Simulation summary

According to one-shot HSE06 on r2SCAN+rVV10 orbitals and geometries, an unsupported (100) nanosheet of 12 cation layers taken from cubic rock-salt GaN (Fm-3m) (bare) (remark: not checked against measurements) has a surface energy (mean of both faces) of 1.02 J m⁻², an energy relative to bulk wurtzite (P63mc) of 1066.5 meV per cation and an energy of the crystal that it was cut from relative to the bulk wurtzite (P63mc) phase of 971.7 meV per cation.
According to a mean-field microkinetic model on optB88-vdW//rev-vdW-DF2 (worse than guessing on published processes), the Pt(CH3)2(CO)2–purge–Si3H8–purge sequence for thermal ALD of PtSi on the Si-terminated PtSi(011) substrate (lattice constants b < a < c) (doses: 10 Pa for 2 s then 100 Pa for 10 s, with 5 s purges) (remark: this model missed its lab check; growth from the precursor alone may be false; the model has no sink for the precursor's carbon, so any that stays limits growth; saturation is unsure, as dense layers rebuild the surface; no growth of PtSi, with solid C favoured; that may be false, as this functional puts deposition too far uphill) has a net GPC (Pt, 100 °C) of 0.00 atoms/nm² and a net GPC (Si, 100 °C) of 0.00 atoms/nm².